Computed values

When the (001) surface of C2H4LiO5P (space group P21/c) (ending in H over H (out of HO), O (out of HO), H, C, half a plane of O, P, half a plane of O, C, H (out of HO), O (out of HO), LiO and H) is calculated with r2SCAN+rVV10, the out-of-plane displacement of outer hydrogen atoms (positive away from the slab centre) is 0.07 angstrom.